Simulation summary

Na2PtH6 [Fm-3m, No. 225], temperature: 300, doping: 20; r²SCAN's bands with HSE06's correction to the gap (with spin-orbit coupling); theoretical band gap with spin-orbit coupling, negative for an overlap: 4.46 eV
Te3S [P3_121, No. 152], temperature: 300, doping: 19; r2SCAN; theoretical band gap with spin-orbit coupling, negative for an overlap: 0.85 eV
KAuTe [Pmma, No. 51], temperature: 600, doping: 20; r²SCAN's bands with HSE06's correction to the gap (with spin-orbit coupling); theoretical band gap with spin-orbit coupling, negative for an overlap: 1.13 eV
Tl2PdCl6 [Fm-3m, No. 225], temperature: 600, doping: 21; r²SCAN's bands with HSE06's correction to the gap (with spin-orbit coupling); theoretical band gap with spin-orbit coupling, negative for an overlap: 1.70 eV
Janus SnSeS [P3m1, No. 156], temperature: 600, doping: 20; r²SCAN's bands with HSE06's correction to the gap (with spin-orbit coupling); theoretical band gap with spin-orbit coupling, negative for an overlap: 1.50 eV
ordered AlI1.5Br1.5 [P31m, No. 157], temperature: 300, doping: 19; r²SCAN's bands with HSE06's correction to the gap (with spin-orbit coupling); theoretical band gap with spin-orbit coupling, negative for an overlap: 2.70 eV
NdZnAsO [P4/nmm, No. 129]; r²SCAN's bands with HSE06's correction to the gap (with spin-orbit coupling) (remark: 4f levels left out); theoretical band gap with spin-orbit coupling, negative for an overlap: 1.39 eV
Zr3I2Br4 [Cm], temperature: 300, doping: 20; r²SCAN's bands with HSE06's correction to the gap (with spin-orbit coupling); theoretical band gap with spin-orbit coupling, negative for an overlap: 0.94 eV
CuCl [P3121], temperature: 600, doping: 21; r²SCAN's bands with HSE06's correction to the gap (with spin-orbit coupling); theoretical band gap with spin-orbit coupling, negative for an overlap: 3.58 eV
cassiterite (SnO2), temperature: 600, doping: 20; r²SCAN's bands with HSE06's correction to the gap (with spin-orbit coupling); theoretical band gap with spin-orbit coupling, negative for an overlap: 2.93 eV
ScOCl [R-3m, No. 166], temperature: 600, doping: 21; r²SCAN's bands with HSE06's correction to the gap (with spin-orbit coupling); theoretical band gap with spin-orbit coupling, negative for an overlap: 5.11 eV
SrAlSnH [P3m1, No. 156], temperature: 600, doping: 20; r2SCAN; theoretical band gap with spin-orbit coupling, negative for an overlap: 0.74 eV
NdCuOTe [P4/nmm, No. 129], temperature: 600, doping: 20; r²SCAN's bands with HSE06's correction to the gap (with spin-orbit coupling) (remark: 4f levels left out); theoretical band gap with spin-orbit coupling, negative for an overlap: 2.03 eV
2H-SnS2 [P-3m1], temperature: 600, doping: 20; r²SCAN's bands with HSE06's correction to the gap (with spin-orbit coupling); theoretical band gap with spin-orbit coupling, negative for an overlap: 2.31 eV
BaMg2Sb2 [P-3m1], temperature: 600, doping: 19; r2SCAN; theoretical band gap with spin-orbit coupling, negative for an overlap: 0.99 eV
AlGeTe3 [R-3, No. 148], temperature: 300, doping: 19; r²SCAN's bands with HSE06's correction to the gap (with spin-orbit coupling); theoretical band gap with spin-orbit coupling, negative for an overlap: 1.53 eV